{"formula": "Hf2TiO6", "sg": "P-3m1", "case": "on the lattice of Hf2ZrO6", "xc": "GW (G0W0 from PBE)", "calculated min. direct gap [eV]": 3.319}
{"formula": "Cu2NiSe3", "sg": "P-6m2", "xc": "PBE", "density of electronic states g(E) within roughly 0.4 eV on either side of the Fermi level [states/eV per atom]": 0.665, "near-EF spin polarization [%]": -15.23, "largest single-site spin moment (m_max) [μB]": 0.408}
{"formula": "ordered Co2Ge0.5Si0.5", "sg": "Pmc2_1, #26", "case": "ferromagnetic", "xc": "PBEsol", "lattice constant a [Å]": 3.726, "lattice constant b [Å]": 7.078, "unit cell dimension c [Å]": 4.896, "ρ [g/cm3]": 8.654, "average nearest-neighbor distance ⟨dNN⟩ [Å]": 2.312}
{"formula": "CdHg2Se3", "sg": "C222, #21", "xc": "MACE-MPA-0 (machine-learned potential)", "remark": "without LO-TO splitting", "ω_max(Γ) [cm-1]": 163}
{"formula": "Ta2Nb3VN6", "sg": "P3m1, #156", "case": "P3m1 ordered phase, 10% dissimilar pairs", "xc": "r2SCAN", "calculated VBM–CBM gap [eV]": 0.00}
{"formula": "ZnAl2O4 spinel", "sg": "Fd-3m", "case": "+1.5% uniaxial strain along [111]", "measured": "unstrained ZnAl2O4 (gahnite, Fd-3m): density = 4.62 g/cm³; unstrained ZnAl2O4 (spinel, Fd-3m): a = 8.086 Å (X-ray diffraction)", "xc": "PBEsol", "lattice constant a [Å]": 8.136, "ρ [g/cm3]": 4.524, "average nearest-neighbor distance ⟨dNN⟩ [Å]": 1.930, "shortest center-to-vertex distance in the Al coordination polyhedron [Å]": 1.921, "longest Al bond length in the first coordination shell [Å]": 1.932, "average strain perpendicular to the loading direction [%]": -0.322}
{"formula": "WRu", "sg": "P4/mmm, #123", "xc": "PBEsol", "ρ [g/cm3]": 16.27, "average nearest-neighbor distance ⟨dNN⟩ [Å]": 2.730, "lattice constant a [Å]": 2.761, "unit cell dimension c [Å]": 3.816, "average of the 14 shortest interatomic distances from the W site [Å]": 2.894}
{"formula": "HfWO5", "sg": "Pmn2_1, #31", "case": "-1% biaxial strain parallel to (100)", "xc": "r2SCAN", "remark": "doubtful", "mh* (harmonic average over directions) [m_0]": 1.829}
{"formula": "MgZnO2", "sg": "P4/mmm", "case": "+2% uniaxial strain along [100]", "xc": "TPSS", "remark": "doubtful", "mh* (harmonic average over directions) [m_0]": 0.747}
{"formula": "AlPN2", "sg": "Pmma, #51", "xc": "rev-vdW-DF2", "atomic volume [Å3/atom]": 11.7}
{"formula": "CdZnTe2", "sg": "R3m", "case": "at 0.5 GPa", "xc": "bond-order (force field)", "atomic volume [Å3/atom]": 30.4}
{"formula": "ordered WS1.2Se0.8", "sg": "Cm, #8", "case": "-2.4% biaxial strain in (001), no Poisson relaxation", "xc": "HSE06@PBE", "calculated min. direct gap [eV]": 1.877}
{"formula": "ordered W0.75Mo0.25Se2", "sg": "Pmm2, #25", "case": "+3% biaxial strain in (010), no Poisson relaxation", "xc": "rev-vdW-DF2", "average nearest-neighbor distance ⟨dNN⟩ [Å]": 2.564, "shortest center-to-vertex distance in the Se coordination polyhedron [Å]": 2.559, "longest Se bond length in the first coordination shell [Å]": 2.570}
{"formula": "CaCdGe", "sg": "P-62m, #189", "xc": "PBEsol", "atomic volume [Å3/atom]": 22.4}
{"formula": "InGaBiCl", "sg": "P6_3mc, #186", "xc": "PBE+D3(BJ)", "lattice constant a [Å]": 4.765, "unit cell dimension c [Å]": 12.86, "ρ [g/cm3]": 5.633, "average nearest-neighbor distance ⟨dNN⟩ [Å]": 2.735}
{"formula": "L12 Ni3Pt", "xc": "PBE", "density of electronic states g(E) within roughly 0.2 eV on either side of the Fermi level [states/eV per atom]": 1.612, "near-EF spin polarization [%]": -73.89, "G_Hill [GPa]": 86.81, "VRH Young's modulus [GPa]": 226.7, "elastic modulus C11 [GPa]": 264.4, "elastic modulus C12 [GPa]": 159.5}
{"formula": "antifluorite Li2Te", "sg": "Fm-3m, #225", "xc": "PET-OMAD-S+D3(BJ) (machine-learned potential)", "incompressibility [GPa]": 34}
{"formula": "rutile TiO2", "case": "-0.75% biaxial strain parallel to (001)", "xc": "SevenNet-l3i5 (machine-learned potential)", "lowest optical phonon frequency at Γ (imaginary shown as negative) [cm-1]": -135.4}
{"formula": "MgAg4Sn", "sg": "F-43m", "xc": "optB88-vdW", "remark": "doubtful", "density of electronic states g(E) within roughly 0.2 eV on either side of the Fermi level [states/eV per atom]": 0.187}
{"formula": "ordered ZnSi0.5Ge0.5N2", "sg": "Pc, #7", "case": "+1% biaxial strain parallel to (001)", "xc": "PBEsol", "mh* (harmonic average over directions) [m_0]": 1.066, "energy difference ΔE with respect to the unstrained lattice [meV/atom]": 2.481, "average in-plane stress (σxx + σyy)/2 (tensile > 0) [GPa]": 3.804}
{"formula": "CuP2SbSe6", "sg": "C2, #5", "xc": "PBE+D3(BJ)", "mh* (harmonic average over directions) [m_0]": 0.576}
{"formula": "Cs2Mn2Sb2O7", "sg": "Imm2", "xc": "PBE+U", "lattice constant a [Å]": 6.104, "lattice constant b [Å]": 10.17, "unit cell dimension c [Å]": 9.681}
{"formula": "Pt2Co2GeSi3", "sg": "Pm", "case": "-1.2% biaxial strain in the (001) plane", "xc": "PET-MAD-S 1.6 (machine-learned potential)", "energy difference ΔE with respect to the unstrained lattice [meV/atom]": 3.741, "average in-plane stress (σxx + σyy)/2 (tensile > 0) [GPa]": -3.709}
{"formula": "ScIn2BN4", "sg": "P3m1, #156", "xc": "r2SCAN", "remark": "doubtful", "mean high-frequency relative permittivity": 7.064}